First-principles data

| formula | space group | functional | remark | formation energy [eV/atom] | measured |
|---|---|---|---|---|---|
| Zn3Si | Pmm2 | mBEEF | doubtful: it includes the strain energy of another functional's geometry | 0.30 | - |
| In4NP2As | P3m1 | TM | - | 0.01 | - |
| PtAgCsF6 | P312 | r2SCAN+D3(BJ)-ATM | doubtful: it includes the strain energy of another functional's geometry | -1.89 | - |
| CsNO2 | Cm | DFT-r2SCAN | - | -0.99 | CsNO2 (Pm-3m): formation enthalpy = -85 kcal/mol (298 K) |
| Pt2CuSi | C2/m | DFT-PBEsol | - | -0.46 | - |
| GaBAsSb | I212121 | DFT-r2SCAN | - | 0.02 | - |
| CuMo4 | I4/m | rev-vdW-DF2 | doubtful: it includes the strain energy of another functional's geometry | 0.23 | - |
| Ca2LaInN | P4/mmm | PET-MAD-S 1.6 (machine-learned potential) | - | -0.97 | - |
| GaAgAu2 | P4/mmm | r2SCAN+rVV10 | doubtful: it includes the strain energy of another functional's geometry | -0.07 | - |
| ScBrI2 | Cm | rVV10 | - | -1.55 | - |
| Cs2Cd2F4BrCl | I4mm | vdW-DF3-opt2 | - | -2.16 | - |
| MgTiAu2Si2 | P-6m2 | DFT-PBEsol | - | -0.51 | - |
| Mo2W3Ta | Cmm2 | DFT-PBEsol | - | -0.05 | - |
| MoW2Si6 | C222 | DFT-PBEsol | - | -0.45 | - |
| ordered Cs1.5K0.5S | P-4m2 | DFT-r2SCAN | - | -1.21 | - |
| ordered Mg0.5Zn0.5In2O4 | F-43m | DFT-PBEsol | - | -1.75 | - |